Simulation summary

## Pca2₁ ZrO2 with 6.25% V on cation sites and 3.12% N on anion sites, unstressed, disorder represented by a single Zr30V2O62N2 quasirandom cell
DFT (PBEsol) results
remark: not checked against measurements
arithmetic mean of the Voigt and Reuss bulk moduli: 185 GPa
shear modulus G (VRH): 93 GPa